Computed values

Calculations on the Pnnm RuAs2 (001)/P63/mmc CuScO2 (10-10) interface with r²SCAN+rVV10 yield an ideal work of separation (W_sep) of 1.10 J/m², a shortest interatomic distance across the interface of 1.99 angstrom and an interface dipole of 0.572 eV.
Calculations on the R-3c LaAlO3 (10-14)/P-4m2 InGaSb2 (100) [zincblende (110)] interface with r²SCAN+rVV10 yield an ideal work of separation (W_sep) of 0.751 J/m², a shortest interatomic distance across the interface of 1.93 angstrom and an interface dipole of -1.01 eV.